{"compound": "WMoS₃Se", "space_group": "Cm, No. 8", "system": "nanosheet, 5 layers", "method": "r2SCAN+D3(BJ)-ATM", "calculated bandgap [eV]": 0.00}
{"compound": "InBiTe", "space_group": "Pnma", "system": "(010) surface, 8.9 Å film", "method": "vdW-DF3-opt2", "E_vac − E_VBM [eV]": 4.76}